With TASK, we obtain for Pt3Ge2 in Cmcm (remark: not checked against measurements; the lattice has imaginary phonons at 295 K in one or more functionals) a resistivity–mean free path product for transport along a, constant-λ approximation of 9.28 ×10⁻¹⁶ Ω m², a product of bulk resistivity and electron mean free path for current along b, with constant mean free path of 16.2 ×10⁻¹⁶ Ω m², a product of bulk resistivity and electron mean free path for current along c, with constant mean free path of 16.4 ×10⁻¹⁶ Ω m² and a product of bulk resistivity and electron mean free path, averaged over current directions, with constant mean free path of 13.0 ×10⁻¹⁶ Ω m².
With RPBE, we obtain for LuAlSi in Cmcm (remark: not checked against measurements) a resistivity–mean free path product for transport along a, constant-λ approximation of 12.6 ×10⁻¹⁶ Ω m², a product of bulk resistivity and electron mean free path for current along b, with constant mean free path of 29.7 ×10⁻¹⁶ Ω m², a product of bulk resistivity and electron mean free path for current along c, with constant mean free path of 21.3 ×10⁻¹⁶ Ω m² and a product of bulk resistivity and electron mean free path, averaged over current directions, with constant mean free path of 18.7 ×10⁻¹⁶ Ω m².
With PBEsol, we obtain for YCoSi2 in Cmcm (remark: not checked against measurements) a resistivity–mean free path product for transport along a, constant-λ approximation of 11.0 ×10⁻¹⁶ Ω m², a product of bulk resistivity and electron mean free path for current along b, with constant mean free path of 31.2 ×10⁻¹⁶ Ω m², a product of bulk resistivity and electron mean free path for current along c, with constant mean free path of 8.41 ×10⁻¹⁶ Ω m² and a product of bulk resistivity and electron mean free path, averaged over current directions, with constant mean free path of 12.4 ×10⁻¹⁶ Ω m².